Calculated properties

orthorhombic Ni2GeSi [#26], biaxially strained by +3% in the (010) plane / GGA-PBEsol / maximum first-shell bond length around germanium: 2.463 angstrom / out-of-plane strain ε⊥ for the (010) orientation: -3.429 %
cubic WReO6 [#225] / GGA-PBEsol / ρ_calc: 7.125 g/cm^3 / mean NN distance: 1.884 angstrom / lattice constant a: 7.574 angstrom / closest interatomic contact involving tungsten: 1.906 angstrom
trigonal In3NAsSb [#156] / SevenNet-l3i5 (machine-learned potential) / volume: 26.5 Å³ per atom
monoclinic HfTiGeSi3 [#5] / DFT-LDA / lattice constant a: 4.912 angstrom / lattice parameter b: 8.411 angstrom / lattice constant c: 4.990 angstrom / ρ_calc: 7.085 g/cm^3 / mean NN distance: 2.581 angstrom / cell angle beta (conventional cell): 119.4 deg
trigonal SrGaGeH [#156], biaxially strained by +2% in the (10-10) plane / PET-OMat-S+D3(BJ) (machine-learned potential) (remark: without LO-TO splitting) / highest optical phonon frequency at Γ: 1129 cm⁻¹
tetragonal SrPbHf2O6 [#123] / SCAN (remark: doubtful) / harmonic average of the effective mass of holes over crystal directions: 1.491 m₀
orthorhombic SrBiO2I [#63] / GGA-PBEsol / lowest optical phonon frequency at Γ (imaginary shown as negative): 54.80 cm⁻¹
trigonal ZrHfMo4N6 [#164], uniaxial strain ε = -2% along [0001] / GGA-PBEsol / density of states within about 0.4 eV of the Fermi energy: 0.347 states/eV per atom / energy relative to the unstrained structure: 8.690 meV per atom / uniaxial tensile stress (negative in compression): -13.02 GPa
orthorhombic SnSi2CGe2 [#44] / DFT-LDA / formation energy: 0.18 eV per atom
hexagonal WReS2Te2 [#187] / PBE+D3(BJ) / ρ_calc: 9.213 g/cm^3 / mean NN distance: 2.555 angstrom / lattice constant a: 3.372 angstrom / lattice constant c: 12.62 angstrom / mean distance d_avg of the 6 nearest atoms from the Re site: 2.407 angstrom
tetragonal LuPd4P2 [#136] / GGA-PBEsol / calculated band-gap energy: 0.00 eV
tetragonal La2PbS4 [#122], uniaxial strain ε = -3% along [110] / PET-MAD-S 1.6+D3(BJ) (machine-learned potential) / volume: 23.9 Å³ per atom
monoclinic Hf2NbNiSi4 [#6] / MACE-MPA-0 (machine-learned potential) / volume: 15.4 Å³ per atom
tetragonal Sr2HfZrO6 [#123], using the Ba2HfZrO6 cell parameters / HSE06@PBE / calculated band-gap energy: 5.21 eV
orthorhombic NbMoO4 [#65] / DFT-LDA (remark: doubtful: it includes the strain energy of another functional's geometry) / formation energy: -2.73 eV per atom
orthorhombic K5LiS6 [#38] / GGA-PBEsol / electron band mass: 0.49 m₀